Computed values

At the r2SCAN shifted to the HSE06 gap level, the bismuth zinc vanadium oxide BiZnVO$_{5}$ [P2$_{1}$/c] shows a refractive index at 589 nm nearly parallel to a* of 2.18, a refractive index (589 nm, 3° from c) of 2.23 and a refractive index at 589 nm for light polarized along b of 2.26.